DFT results

When the (111) surface of CaCl2 (Fm-3m) (11.5 Å film) is calculated with PW91, the EA is 2.29 eV.
We ran optB88-vdW on the (010) surface of PtGe2 (Pnnm) (12.4 Å film) and found that its workfunction is 4.70 eV.